Formula & Space group & System & Theory & Remark & Surface energy [J m⁻²] \\
\hline
NiCuAl & Cmcm & (010) surface, no spin & RPBE & - & 1.5 \\
pyrochlore Lu2Ti2O7 & Fd-3m & (210) surface & r²SCAN & - & 1.6 \\
Hf4NiGa & P4/mcc & (112) surface & r²SCAN & - & 2.0 \\
(10$\bar{1}$1)-oriented NaPd$_{3}$B surface & P6/mmm & - & r²SCAN & - & 1.3 \\
Ag2CdGeSe4 & I-4 & (102) surface & r2SCAN+rVV10 & - & 0.5 \\
Ag2HgSnTe3S & Cm, #8 & (001) face & r²SCAN & may be polar & 0.5 \\
(02$\bar{2}$1)-oriented TiNi$_{15}$Si$_{24}$ surface & P3m1 & non-spin-polarized & r²SCAN & - & 1.6 \\
(110)-oriented Cr$_{3}$RhN surface & Pm$\bar{3}$m & - & GGA-PBEsol & - & 2.7 \\